DFT results

trigonal CdZn4S5 in P3m1 / hybrid DFT (HSE06) / enthalpy of formation -0.91 eV atom⁻¹
tetragonal CaCu2Si2 in I4/mmm / DFT (r2SCAN) / shear modulus G 61 GPa / Young's modulus 153 GPa
KTaWO6 in R3m / DD-r2SCANH with spin-orbit coupling / energy by which the lowest direct gap exceeds the band gap with the DD-r2SCANH functional 0.00 eV
trigonal LuSc2N3 in P-3m1 / hybrid DFT (HSE06) / calculated direct gap Eg^dir 1.80 eV / calculated fundamental gap including spin–orbit effects 0.82 eV
tetragonal In4BiTe2 in I4_1/amd / r2SCAN+rVV10 / magnetic moment per atom 0.00 μB/atom
monoclinic BaSn3S4 in Pm / DFT (r2SCAN) / enthalpy of formation -0.96 eV atom⁻¹
monoclinic HgCd2S3 in Cc / DFT (r2SCAN) / electron effective mass 0.12 m_0
orthorhombic TiTa3Si2 in Fmm2 / DFT (r2SCAN) / volume per atom 15.8 Å3/atom
Cd2ZnTe2Se in Cmc21 / r2SCAN+rVV10 / calculated band gap 1.30 eV
hexagonal MnZr27Te26 in P-6m2, non-spin-polarized / DFT (r2SCAN) / D_calc 7.42 g/cm³ / cohesive energy 4.92 eV atom⁻¹ / electronic density of states at the Fermi level N(EF) 0.472 per eV per atom
Tl2HgSnSe4 in I-42m / HSE06 with spin-orbit coupling where it matters, averaged at 300 K, over all directions / average effective mass of holes with the HSE06 hybrid functional 0.47 m_0
triclinic AgZr7O16 in P1 / DFT (r2SCAN) / bulk modulus 195 GPa
cubic Li2PdSb(221) in F-43m / r2SCAN+rVV10 / surface energy γ 0.88 J m⁻²
orthorhombic Mo3CoB3(130) in Cmcm / the study of adsorption in BEEF-vdW (on RPBE's structures) / BEEF-vdW uncertainty in the adsorption energy of CO 0.17 eV
monoclinic CuIn2AsTe2(010) in Cc / RPBE (remark: relaxed again to a volume 9% larger than its try's) / RPBE-calculated hydrogen adsorption energy ΔE_H* 0.18 eV
cubic ZnBe3Se4 in P-43m / hybrid DFT (HSE06) / calculated band gap 3.55 eV
alpha′-Ga2S3 in Cc / DFT (r2SCAN) / clamped-ion permittivity ε∞ computed with the r2SCAN functional 5.46; vs experimental value: Ga2S3 (γ, F-43m): electronic permittivity 5.8 (298 K, infrared reflectivity)
tetragonal Fe5Pt3(102) in P4/mmm / DFT (r2SCAN) / surface energy γ 2.21 J m⁻²
tetragonal LaFe2Al2B in P4/mmm / DFT (r2SCAN) / magnetic moment per atom 0.00 μB/atom
triclinic CoNi7Si8(001) in P-1, non-spin-polarized / DFT (r2SCAN) / work function φ 4.79 eV
hexagonal Ti3Rh2In3 in P-62m / DFT (r2SCAN) / volume per atom 17.6 Å3/atom
BiInO4 in P21/c / DFT (r2SCAN) / shear modulus G 67 GPa / Young's modulus 175 GPa
tetragonal Al2SiTe(110) in I-42d / DFT (r2SCAN) / surface energy γ 0.73 J m⁻²
CaSiO3 in P212121 / DFT (r2SCAN) / magnetic moment per atom 0.00 μB/atom
Y2Si3O3N4 in P21 / r2SCAN+rVV10 / shear modulus G 99 GPa / Young's modulus 250 GPa
AgGaTe2 in I-42d, (110) surface / DD-RSH-CAM, as a correction to r2SCAN+rVV10 / EA (DD-RSH-CAM) 3.98 eV / DD-RSH-CAM ionization potential of the most stable surface 5.51 eV
monoclinic Bi3SbTe6 in P2_1/m / evGW0 from r2SCAN / evGW0 direct band gap 1.10 eV
orthorhombic CaGa2Te4 in Cccm, element: Te / r2SCAN, initial state alone / average Te 3d5/2 binding energy in the initial-state approximation 571.20 eV / site-to-site spread (max − min) of Te 3d5/2 binding energies in the initial-state approximation 0.01 eV
Bi3GaO6 in Cmc21 / the Bethe-Salpeter equation (on r2SCAN's bands) / Eb^BSE (lowest singlet exciton) 0.362 eV / energy of the first bright exciton relative to the lowest singlet exciton 0.000 meV / splitting between the lowest singlet and the first non-dark singlet 0.000 meV / total oscillator strength per unit volume of the lowest-energy bright exciton 0.15 per nm³ / polarization-maximized oscillator strength of the lowest bright excitonic transition 0.5 per nm³ / exciton singlet–triplet splitting 175.2 meV
hexagonal Hf4AlC2N in P6_3mc / DFT (r2SCAN) / volume per atom 14.2 Å3/atom
monoclinic RbC4O3N2H4Cl in P2_1/c / DFT (r2SCAN) / shear modulus G 7 GPa / Young's modulus 18 GPa
orthorhombic La3Ni3Ga(021) in Cmcm, non-spin-polarized / DFT (r2SCAN) / surface energy γ 0.88 J m⁻²